Calculated properties

Task: estimate the r2SCAN+rVV10 result for TlMnZrTe₃ in Cmcm.
Answer: density of states at the Fermi level 0.35 per eV per atom

Task: estimate the r2SCAN result for YPd₄Ga₂Al in R3̄m.
Answer: elastic tensor component C11 221 GPa, elastic tensor component C12 108 GPa, elastic tensor component C13 92.0 GPa, elastic tensor component C33 125 GPa, elastic tensor component C44 43.6 GPa and elastic tensor component C14 -4.5 GPa

Q: What does r2SCAN+U give for Tl2NiInF6 in Fm-3m?
A: The density-of-states mass of conduction electrons is 1.6 m0, the effective density of states at the conduction band edge at room temperature is 5e+19 cm⁻³, the CB1–CB2 separation within the CBM spin channel is 1.37 eV, the separation between Ec↑ and Ec↓ is 0.92 eV, the effective mass (holes) is 1.3 m0 and the effective hole mass for density of states calculations is 3.4 m0.

Task: estimate the r2SCAN+rVV10 result for CsCdZnCl₅ in C2/c.
Answer: zz component of the Zn electric-field-gradient tensor in its principal axis system -1.08 ×10²¹ V/m², zinc electric field gradient (EFG) asymmetry parameter 0.41, magnitude of the Zn quadrupole coupling constant 3.18 MHz and maximum zinc nuclear quadrupole resonance (NQR) frequency 0.923 MHz